Simulation summary

Formula; Symmetry; Theory; Remark; Result
K3RbBeAs2; R3m, rhombohedral; mTASK; doubtful; reciprocal of the direction-averaged inverse hole effective mass 4.966 m_e
SrPtZnAl2; I4mm, tetragonal; r2SCAN meta-GGA; -; mean atomic volume 20.3 Å3/atom